Computed values

formula & symmetry & case & theory & calculated VBM–CBM gap [eV] & expt. \\
\hline
Mg2AlIn3O8 & R-3m & - & r²SCAN & 2.83 & - \\
A15 trimolybdenum silicide & Pm3̄n & using the Ti₃Si cell parameters & OFR2 & 0.00 & unstrained Mo3Si (Pm-3n): band gap 0 eV (a metal, no gap) \\